Compound & Space group & Functional & Result \\
\hline
trigonal MoSeTe & #164 & r2SCAN+rVV10 shifted to the HSE06 gap & refractive index at long wavelengths 3.77; electronic permittivity 14.2; refractive index at 589 nm 4.72; birefringence at long wavelengths 0.803; birefringence at 589 nm 1.266; onset of direct absorption at 1 per μm 1.63 eV \\
AuBr & P42/ncm & r2SCAN+rVV10 shifted to the HSE06 gap & refractive index at long wavelengths 2.43; electronic permittivity 5.91; refractive index at 589 nm 2.60; birefringence at long wavelengths 0.081; birefringence at 589 nm 0.153; onset of direct absorption at 1 per μm 2.97 eV \\
monoclinic AsBa₆NSb₂ & #14 & r2SCAN+rVV10 shifted to the HSE06 gap & refractive index at long wavelengths 2.79; electronic permittivity 7.81; refractive index at 589 nm 3.57; birefringence at long wavelengths 0.087; birefringence at 589 nm 0.297; onset of direct absorption at 1 per μm 1.72 eV \\
SeS & C2 & r2SCAN+rVV10 shifted to the HSE06 gap & refractive index at long wavelengths 2.63; electronic permittivity 6.92; refractive index at 589 nm 3.00; birefringence at long wavelengths 0.440; birefringence at 589 nm 0.712; onset of direct absorption at 1 per μm 2.48 eV \\
rhombohedral Ag₃F₇Ti & #160 & r2SCAN shifted to the HSE06 gap & refractive index at long wavelengths 1.81; electronic permittivity 3.27; refractive index at 589 nm 1.85; birefringence at long wavelengths 0.038; birefringence at 589 nm 0.050; Abbe number 22 \\
CsNa(BH4)2 & R-3m & r2SCAN shifted to the HSE06 gap & refractive index at long wavelengths 1.57; electronic permittivity 2.45; refractive index at 589 nm 1.58; birefringence at long wavelengths 0.001; birefringence at 589 nm 0.001; Abbe number 48 \\
triclinic Cr₂FeMn₃O₂₄P₆ & #1 & r2SCAN+U shifted to the HSE06 gap & refractive index at long wavelengths 1.85; electronic permittivity 3.44; refractive index at 589 nm 1.92; birefringence at long wavelengths 0.074; birefringence at 589 nm 0.090; Abbe number 13 \\
AgGaSnTe4 & I-4 & r2SCAN shifted to the HSE06 gap + SOC & refractive index at long wavelengths 3.21; electronic permittivity 10.3; refractive index at 589 nm 3.77; birefringence at long wavelengths 0.022; birefringence at 589 nm 0.047; onset of direct absorption at 1 per μm 1.32 eV \\